DFT results

GGA-PBEsol predicts that Ba2MgSeO6 (#225) (biaxially strained by +1.2% in the (001) plane) has an onset of strong absorption (10 per μm) of 5.442 eV, a reflectance at 589 nm of 14.66 %, a refractive index at 589 nm of 2.216, an extinction coefficient at 589 nm of 0.212, a refractive index at 193 nm of 2.465 and an extinction coefficient at 193 nm of 0.426.
GGA-PBEsol predicts that Ca2BiSbO6 (#148) has an onset of strong absorption (10 per μm) of 2.967 eV, a reflectance at 589 nm of 17.86 %, a refractive index at 589 nm of 2.464, an extinction coefficient at 589 nm of 0.000, a refractive index at 193 nm of 2.024 and an extinction coefficient at 193 nm of 1.211.
GGA-PBEsol gives AgAlGeS4 (P1) (remark: doubtful: it relaxed to a cell whose proportions differ from the given one's by over 8%) an onset of strong absorption (10 per μm) of 2.343 eV, a reflectance at 589 nm of 24.91 %, a refractive index at 589 nm of 2.955, an extinction coefficient at 589 nm of 0.317, a refractive index at 193 nm of 2.290 and an extinction coefficient at 193 nm of 1.790.
mBJ predicts that KAlSiO4 (I-4) has an onset of strong absorption (10 per μm) of 9.491 eV, a reflectance at 589 nm of 2.900 %, a refractive index at 589 nm of 1.411, an extinction coefficient at 589 nm of 0.000, a refractive index at 193 nm of 1.485 and an extinction coefficient at 193 nm of 0.000. Measurements on KAlSiO4 (kalsilite, P63) find a refractive index of 1.542 (at 589 nm).
Hartree-Fock predicts that ZnTe (#136) (strained +4.5% in shear between [110] and [001]) has an onset of strong absorption (10 per μm) of 8.462 eV, a reflectance at 589 nm of 10.85 %, a refractive index at 589 nm of 1.982, an extinction coefficient at 589 nm of 0.000, a refractive index at 193 nm of 2.275 and an extinction coefficient at 193 nm of 0.000. In experiments on unstrained ZnTe (zincblende, F-43m), the refractive index is 2.8 (at 1030 nm).
GGA-PBEsol gives Y2VAsO8 (I-4) an onset of strong absorption (10 per μm) of 3.204 eV, a reflectance at 589 nm of 16.85 %, a refractive index at 589 nm of 2.393, an extinction coefficient at 589 nm of 0.000, a refractive index at 193 nm of 2.500 and an extinction coefficient at 193 nm of 0.857.
HSE gives MgZn7S7Se (#156) (at the lattice parameters of CdZn7S7Se) an onset of strong absorption (10 per μm) of 4.444 eV, a reflectance at 589 nm of 16.26 %, a refractive index at 589 nm of 2.352, an extinction coefficient at 589 nm of 0.000, a refractive index at 193 nm of 3.144 and an extinction coefficient at 193 nm of 1.112.
EV93 predicts that scheelite CaWO4 (strained +6.75% in shear between [110] and [001]) has an onset of strong absorption (10 per μm) of 4.660 eV, a reflectance at 589 nm of 13.40 %, a refractive index at 589 nm of 2.155, an extinction coefficient at 589 nm of 0.000, a refractive index at 193 nm of 1.977 and an extinction coefficient at 193 nm of 0.690. Measurements on unstrained CaWO4 (scheelite, I41/a) find a refractive index of 1.918 (at 589 nm).
GW (G0W0 from HSE06) gives Ba2HfGeO6 (#123) an onset of strong absorption (10 per μm) of 6.536 eV, a reflectance at 589 nm of 10.78 %, a refractive index at 589 nm of 1.978, an extinction coefficient at 589 nm of 0.000, a refractive index at 193 nm of 2.448 and an extinction coefficient at 193 nm of 0.102.
GGA-PBEsol predicts that AuRhO2 (#166) (strained +3.6% in shear between [1-100] and [0001]) has an onset of strong absorption (10 per μm) of 1.215 eV, a reflectance at 589 nm of 39.26 %, a refractive index at 589 nm of 3.069, an extinction coefficient at 589 nm of 1.911, a refractive index at 193 nm of 1.859 and an extinction coefficient at 193 nm of 1.313.
HSE gives SrMgO4 (#5) (+1.5% biaxial (100) strain at constant perpendicular cell length) an onset of strong absorption (10 per μm) of 5.560 eV, a reflectance at 589 nm of 6.515 %, a refractive index at 589 nm of 1.685, an extinction coefficient at 589 nm of 0.000, a refractive index at 193 nm of 1.937 and an extinction coefficient at 193 nm of 0.263.
HSE06+D3(BJ) predicts that AgAuCl4 (C2/m) (on the lattice of AgAuBr4) has an onset of strong absorption (10 per μm) of 2.319 eV, a reflectance at 589 nm of 14.67 %, a refractive index at 589 nm of 2.242, an extinction coefficient at 589 nm of 0.017, a refractive index at 193 nm of 0.881 and an extinction coefficient at 193 nm of 0.527.
evGW@r2SCAN predicts that pyrite-type GeN2 (Pa-3) has an onset of strong absorption (10 per μm) of 5.250 eV, a reflectance at 589 nm of 17.29 %, a refractive index at 589 nm of 2.424, an extinction coefficient at 589 nm of 0.000, a refractive index at 193 nm of 3.013 and an extinction coefficient at 193 nm of 0.401.
mBJ gives PbSnMgTe3 (#5) an onset of strong absorption (10 per μm) of 1.401 eV, a reflectance at 589 nm of 54.99 %, a refractive index at 589 nm of 5.442, an extinction coefficient at 589 nm of 2.620, a refractive index at 193 nm of 1.349 and an extinction coefficient at 193 nm of 2.082.
r2SCAN+D3(BJ) gives MgAl2SnO6 (P-3m1) (at 1.5 GPa) an onset of strong absorption (10 per μm) of 5.468 eV, a reflectance at 589 nm of 8.798 %, a refractive index at 589 nm of 1.837, an extinction coefficient at 589 nm of 0.093, a refractive index at 193 nm of 1.989 and an extinction coefficient at 193 nm of 0.298.
rev-vdW-DF2 gives SiS2 (#164) (at the lattice parameters of SiSe2) an onset of strong absorption (10 per μm) of 2.912 eV, a reflectance at 589 nm of 26.94 %, a refractive index at 589 nm of 3.127, an extinction coefficient at 589 nm of 0.296, a refractive index at 193 nm of 2.637 and an extinction coefficient at 193 nm of 2.621.
GGA-PBEsol predicts that Bi2TeO6 (#64) (pressure: 3 GPa) has an onset of strong absorption (10 per μm) of 2.641 eV, a reflectance at 589 nm of 22.20 %, a refractive index at 589 nm of 2.781, an extinction coefficient at 589 nm of 0.046, a refractive index at 193 nm of 2.529 and an extinction coefficient at 193 nm of 1.408.
HSE gives BeCu2GeS4 (#82) an onset of strong absorption (10 per μm) of 3.134 eV, a reflectance at 589 nm of 20.51 %, a refractive index at 589 nm of 2.656, an extinction coefficient at 589 nm of 0.000, a refractive index at 193 nm of 2.856 and an extinction coefficient at 193 nm of 1.406.
GGA-PBEsol predicts that In4AlP3As2 (Imm2) has an onset of strong absorption (10 per μm) of 1.921 eV, a reflectance at 589 nm of 40.53 %, a refractive index at 589 nm of 4.352, an extinction coefficient at 589 nm of 0.792, a refractive index at 193 nm of 1.096 and an extinction coefficient at 193 nm of 2.497.
HSE gives PbS (Amm2) an onset of strong absorption (10 per μm) of 2.200 eV, a reflectance at 589 nm of 36.74 %, a refractive index at 589 nm of 4.045, an extinction coefficient at 589 nm of 0.351, a refractive index at 193 nm of 1.340 and an extinction coefficient at 193 nm of 2.128. When PbS (galena, Fm-3m) is measured, the refractive index is 4.3 (at 589 nm).
LDA gives Xe (#225) an onset of strong absorption (10 per μm) of 6.766 eV, a reflectance at 589 nm of 7.714 %, a refractive index at 589 nm of 1.769, an extinction coefficient at 589 nm of 0.000, a refractive index at 193 nm of 2.275 and an extinction coefficient at 193 nm of 0.113. When Xe (solid, Fm-3m) is measured, the refractive index is 1.485 (at 589 nm, 80 K).
GGA-PBEsol gives Ba2Lu2O5 (#12) an onset of strong absorption (10 per μm) of 4.217 eV, a reflectance at 589 nm of 13.64 %, a refractive index at 589 nm of 2.171, an extinction coefficient at 589 nm of 0.000, a refractive index at 193 nm of 2.329 and an extinction coefficient at 193 nm of 1.121.
EV93 gives Pb3MoO6 (#12) (biaxially strained by -3% in the (001) plane) an onset of strong absorption (10 per μm) of 2.330 eV, a reflectance at 589 nm of 30.18 %, a refractive index at 589 nm of 3.433, an extinction coefficient at 589 nm of 0.131, a refractive index at 193 nm of 1.913 and an extinction coefficient at 193 nm of 1.209.
r2SCAN-L gives InGaB2As4 (#8) (pressure: 10 GPa) an onset of strong absorption (10 per μm) of 2.381 eV, a reflectance at 589 nm of 36.24 %, a refractive index at 589 nm of 4.011, an extinction coefficient at 589 nm of 0.231, a refractive index at 193 nm of 1.607 and an extinction coefficient at 193 nm of 2.979.